First-principles data

r2SCAN gives a bcc iron(110) slab (space group Im-3m, #229) (17.7 Å film) a mean density of states in a window of roughly ±0.2 eV centred on E_F of 0.858 states/eV per atom, a spin polarization ratio near the Fermi energy of -69.12 % and a largest single-site spin moment (m_max) of 2.949 μB. PBEsol predicts that a TaSiAs(100) slab (space group P4/nmm, #129) (7.0 Å film) has a mean density of states in a window of roughly ±0.2 eV centred on E_F of 0.639 states/eV per atom. LDA predicts that a (001)-oriented surface of osbornite (titanium nitride) (6.3 Å film) has a mean density of states in a window of roughly ±0.2 eV centred on E_F of 0.386 states/eV per atom. PBEsol gives a FeB-type titanium monosilicide(010) slab (space group Pnma, #62) (7.3 Å film) a mean density of states in a window of roughly ±0.2 eV centred on E_F of 0.689 states/eV per atom. r2SCAN+rVV10 gives ReMoS2Te2 (space group Cm, #8) a mean density of states in a window of roughly ±0.2 eV centred on E_F of 0.394 states/eV per atom. r2SCAN predicts that the (010) surface of TiIrSi2 (space group P21/m) (6.0 Å film) has a mean density of states in a window of roughly ±0.2 eV centred on E_F of 0.623 states/eV per atom. PBE predicts that the (100) surface of MnFePdNi (space group Ama2) (4.3 Å film) has a mean density of states in a window of roughly ±0.2 eV centred on E_F of 0.995 states/eV per atom, a spin polarization ratio near the Fermi energy of -61.84 % and a largest single-site spin moment (m_max) of 3.846 μB. LDA predicts that alpha-SnO (space group P4/nmm) has a mean density of states in a window of roughly ±0.2 eV centred on E_F of 0.067 states/eV per atom. r2SCAN gives a SnNiAuIn(11-20) slab (space group P3m1, #156) (8.3 Å film) a mean density of states in a window of roughly ±0.2 eV centred on E_F of 0.538 states/eV per atom. PBE gives a (11-20) film of VB2 (about 8 Å thick) a mean density of states in a window of roughly ±0.2 eV centred on E_F of 0.357 states/eV per atom. PBE predicts that the (100) surface of HfTiGeSi3 (space group C2) (8.7 Å film) (remark: doubtful) has a mean density of states in a window of roughly ±0.2 eV centred on E_F of 0.491 states/eV per atom. PBE predicts that a delta-Al3Ni2(0001) slab (space group P-3m1, #164) (19.7 Å film) has a mean density of states in a window of roughly ±0.2 eV centred on E_F of 0.262 states/eV per atom. PW91 gives the (110) surface of PbBi (space group P4/mmm) (10.0 Å film) (remark: doubtful) a mean density of states in a window of roughly ±0.2 eV centred on E_F of 0.651 states/eV per atom. SCAN predicts that D022-Ga3Ti has a mean density of states in a window of roughly ±0.2 eV centred on E_F of 0.341 states/eV per atom and a mean Fermi velocity ⟨v_F⟩ of 5.954 10⁵ m/s. RPBE gives an ordered NiSe0.5S0.5(11-20) slab (space group P-6m2, #187) (7.1 Å film) a mean density of states in a window of roughly ±0.2 eV centred on E_F of 1.064 states/eV per atom. vdW-DF-cx gives a (010) film of NbMn (about 11 Å thick ({110} on the underlying cubic axes), with Ti for the outermost Mn) a mean density of states in a window of roughly ±0.2 eV centred on E_F of 1.073 states/eV per atom. PW91 predicts that a rutile vanadium dioxide(100) slab (9.1 Å film) has a mean density of states in a window of roughly ±0.2 eV centred on E_F of 0.377 states/eV per atom, a spin polarization ratio near the Fermi energy of 99.35 % and a largest single-site spin moment (m_max) of 1.341 μB. PBEsol gives a NbTi2N3(110) slab (space group I4/mmm, #139) (8.6 Å film) a mean density of states in a window of roughly ±0.2 eV centred on E_F of 0.481 states/eV per atom. PBEsol gives an IrTiO4(100) slab (space group Cmmm, #65) (9.6 Å film) a mean density of states in a window of roughly ±0.2 eV centred on E_F of 0.622 states/eV per atom. vdW-DF-cx predicts that a NiTiSi4(11-20) slab (space group R-3m, #166) (5.5 Å film) has a mean density of states in a window of roughly ±0.2 eV centred on E_F of 0.578 states/eV per atom. PBEsol predicts that a NiCo2Si6(10-10) slab (space group P-3m1, #164) (6.5 Å film) has a mean density of states in a window of roughly ±0.2 eV centred on E_F of 0.497 states/eV per atom. PBEsol gives Ga2AsBi (space group R3m, #160) a mean density of states in a window of roughly ±0.2 eV centred on E_F of 0.107 states/eV per atom. PBE predicts that a HfCo2Si2(100) slab (space group I4/mmm, #139) (5.5 Å film) has a mean density of states in a window of roughly ±0.2 eV centred on E_F of 1.056 states/eV per atom. PBE+D3 predicts that the (001) surface of Ag (space group Fm-3m) (16.2 Å film) has a mean density of states in a window of roughly ±0.2 eV centred on E_F of 0.261 states/eV per atom.